4H-SiC (P6_3mc), F substitutional on C (FC), 4H, C(h) site, q = -1, F off-site after relaxation, no phonon-carrier scattering, n_def = 1e20 cm⁻³ | r2SCAN + T-matrix and Boltzmann transport (remark: this method missed its lab check on dopants that give free carriers; the defect's scattering is probably a little low) | lattice thermal conductivity perpendicular to the c axis at 300 K: 173 W/m-K | lattice thermal conductivity along the c axis at 300 K: 150 W/m-K